With RPBE//rev-vdW-DF2, we obtain for the reaction Rh(acac)(CO)2* + H* → Rh(CO)2* + Hacac* on Si-terminated MnP-type RhSi(011) (axes b < a < c) (Hacac: acetylacetone (enol), acac: acetylacetonate) (remark: this method puts whole depositions too far uphill) a reaction energy with each species adsorbed separately of -0.50 eV. With r²SCAN+rVV10, we obtain for the reaction Si-C + HCl → Si-Cl + H-C of one molecule with one Si-C bond in amorphous SiCN:H with a hydrogen content of 39 at.% (simulation cell Si36N22C28H54) (on average for 3 bonds taken as representative) (remark: this method missed its lab check on reaction energies; the glass is a bond-switching model; many such bonds gave no path) a product-state energy with the free molecule plus empty glass as the zero of energy (negative = more stable) of 0.37 eV. With optB88-vdW//rev-vdW-DF2, we obtain for the dissociation step *CCHCC → *CHC + *C2 on the (10-15) facet of Ru (remark: not checked against measurements) a reaction energy with each species adsorbed separately of -0.95 eV. Calculations on the reaction Rh(EtCp)(cod)* → Rh(EtCp)* + cod* on Rh(111) (cod: 1,5-cyclooctadiene) with optB88-vdW//rev-vdW-DF2 (remark: this method puts whole depositions too far uphill) yield a reaction energy with each species adsorbed separately of -1.31 eV. Calculations on the surface reaction *HF → *F + *H on the Mo(110) surface already carrying 10.7 fluorine atoms per nm² (1.12 nm² surface supercell) with optB88-vdW//rev-vdW-DF2 (remark: not checked against measurements; an adsorbed state may be short-lived; the layer rearranges into a higher form than its reference, and a lower one may exist; the layer has a lower arrangement that the search missed) yield a reaction energy with each species adsorbed separately of -1.17 eV. With r²SCAN+rVV10//rev-vdW-DF2, we obtain for the Cu(111)-mediated cleavage BH2N(C(CH3)(NCH(CH3)2))(CH(CH3)2)_ads → iPr-amd_ads + BH2_ads (iPr-amd: N,N'-diisopropylacetamidinate) (remark: not checked against measurements) a reaction energy with each species adsorbed separately of 1.01 eV. With r²SCAN+rVV10//rev-vdW-DF2, we obtain for surface decomposition of CH3CC* to CH2CC* + H* on the Al termination of RuAl(100) (remark: not checked against measurements) a reaction energy with each species adsorbed separately of 0.48 eV. Calculations on the reaction [C2H2N3]* + Ru(tmm)(CO)3 → [C2H2N3]Ru(tmm)(CO)2* + CO (Ru(tmm)(CO)3 = tricarbonyl(trimethylenemethane)ruthenium) at a full inhibitor layer of 1,2,4-triazole (bound by triazole → C2H2N3* + ½ H2; 5.6 per nm²) on clean (100)-oriented TiN surface (1.78 nm² surface unit cell) with optB88-vdW//r²SCAN+rVV10 (remark: not checked against measurements) yield a reaction energy with the products still adsorbed, referenced to the separated reactants of -0.08 eV and an E(separated products) − E(separated reactants) of 0.23 eV. Calculations on the surface reaction H2O* + Cl* → HCl* + OH* on the Ru/Si-terminated (110) surface of CsCl-type RuSi with RPBE//rev-vdW-DF2 (remark: not checked against measurements) yield a reaction energy with each species adsorbed separately of 0.42 eV. Calculations on the etch step *AsH2 + *AsH → *As + AsH3(g) (AsH3 forming from AsH2 and a neighbouring AsH; once the site has reacted with 3 HF) on In0.5Ga0.5As(110) at zero adsorbate coverage (surface unit cell of 1.46 nm²) with RPBE//r²SCAN+rVV10 (remark: not checked against measurements; other bonds change too; the alloy is an ordered stand-in; the initial surface may have a lower form) yield a ΔE_rxn (separated products, best site found) of 0.49 eV. With r²SCAN+rVV10//rev-vdW-DF2, we obtain for the reaction HfNCl3* → HfNCl2* + Cl* on Hf/N-terminated HfN(100) (remark: this method puts whole depositions too far uphill; the program warned about an electronic state) a reaction energy with each species adsorbed separately of 0.43 eV. Calculations on the etch step (*F)3(*O)2(*OH)HfF → the surface without it + HfF4(g) (HfF4 leaving; once the site has reacted with 4 HF) on adsorbate-free m-HfO2(001) (surface unit cell of 1.06 nm²) with HSE06-D3(BJ)//r²SCAN+rVV10 (remark: not checked against measurements; it's only for a move to another site; the surface is metastable, as it has a lower form) yield an E_rxn to the adsorbed product state of 0.87 eV. With RPBE//rev-vdW-DF2, we obtain for Al(acac)Cl2* → Al(acac)Cl* + Cl* on the Al/Rh-terminated RhAl(110) surface (acac: acetylacetonate) (remark: this method puts whole depositions too far uphill) a reaction energy with each species adsorbed separately of -0.28 eV. With rev-vdW-DF2, we obtain for the surface reaction SiIN(CH3)2_ads → N(CH3)2_ads + SiI_ads on tetragonal MoSi2(112), Si termination (remark: not checked against measurements; the surface itself rearranges) a reaction energy with each species adsorbed separately of 0.03 eV. Calculations on the reaction CH3CH(CH2)CH3* → CH3C(CH2)CH3* + H* on Al-terminated Al3Ta(110) with RPBE//rev-vdW-DF2 (remark: not checked against measurements) yield a reaction energy with each species adsorbed separately of 0.80 eV. With rev-vdW-DF2, we obtain for SiN(CH3)2_ads + H_ads → HN(CH3)2_ads + Si_ads on silicon-terminated PtSi(011) (lattice constants b < a < c) (remark: not checked against measurements) a reaction energy with each species adsorbed separately of 0.32 eV. Calculations on the reaction Si-O + HF → Si-F + H-O of one molecule with one Si-O bond in amorphous Zn2SiO4 (at one 1.61 Å bond picked as typical, with the attacked Si bonded to 4 O, and the leaving O to 1 Si and 2 Zn at angles of 130° and 139° to the bond) with r²SCAN+rVV10 (remark: this method missed its lab check on reaction energies; a learned potential made the glass; other bonds change too; the search is unsure in glasses with a metal; the molecule splits at another bond first; the attacked bond doesn't fully break) yield a product-state energy with the free molecule plus empty glass as the zero of energy (negative = more stable) of -0.31 eV. With optB88-vdW//r²SCAN+rVV10, we obtain for the reaction Si(nPr)(OMe)3 → Si(nPr)(OMe)2* + OMe* (Si(nPr)(OMe)3 = trimethoxy(propyl)silane) on bare C54-phase TiSi2(001) (1.57 nm² surface unit cell) (remark: not checked against measurements; other bonds change too; the slab has a lower form) a reaction energy with the products still adsorbed, referenced to the separated reactants of -2.23 eV. Calculations on the step Al(N(CH3)3)* → Al* + N(CH3)3* on the (110) face of CoAl, Al/Co-terminated with rev-vdW-DF2 (remark: this method puts whole depositions too far uphill) yield a reaction energy with each species adsorbed separately of 0.53 eV. Calculations on the reaction Ir(Me-amd)(CO)2* → Ir(CH3NC(CH2)NCH3)(CO)2* + H* on Si-terminated IrSi(011) (axes b < a < c) (Me-amd: N,N'-dimethylacetamidinate) with r²SCAN+rVV10//rev-vdW-DF2 (remark: this method puts whole depositions too far uphill) yield a reaction energy with each species adsorbed separately of -0.03 eV. With RPBE//rev-vdW-DF2, we obtain for surface decomposition of SiClN(CH3)2* to SiN(CH3)2* + Cl* on the Si termination of NbSi2(10-12) (remark: not checked against measurements) a reaction energy with each species adsorbed separately of -0.60 eV. With rev-vdW-DF2//r²SCAN+rVV10, we obtain for the reaction F* + H* → HF(g) (recombinative desorption) at the two atoms of one dimer (Ge-F and Ge-H) on otherwise H-passivated Si(001)-2×1 surface (surface cell area 2.36 nm²) (remark: not checked against measurements) an overall reaction energy, products separated of 1.54 eV, a reaction energy ΔE before by-product desorption, products adsorbed of 1.28 eV and a desorption energy of the gas-phase product of 0.25 eV. Calculations on the reaction C5H9O2* + H2O → tBuCOOH + OH* at a full inhibitor layer of pivalic acid (bound by tBuCOOH + OH* → C5H9O2* + H2O; 2.8 per nm²) on a-SiO2 with a surface OH coverage of 4.1 per nm² (1.45 nm² surface unit cell) with HSE06-D3(BJ)//r²SCAN+rVV10 (remark: r2SCAN+rVV10 missed its lab check on layers' densities and losses; one patch of a glass that a learned potential made; the slab has a lower form) yield a reaction energy with the products still adsorbed, referenced to the separated reactants of -0.38 eV, an E(separated products) − E(separated reactants) of 0.30 eV and an E_des of the gaseous product of 0.67 eV. With rev-vdW-DF2//r²SCAN+rVV10, we obtain for the reaction O-H* + butanal → O-(butanal·H)* on a-TiO2 with a surface OH coverage of 4.1 per nm² (1.46 nm² surface unit cell) (remark: not checked against measurements; one patch of a glass that a learned potential made) a reaction energy with the products still adsorbed, referenced to the separated reactants of -0.82 eV.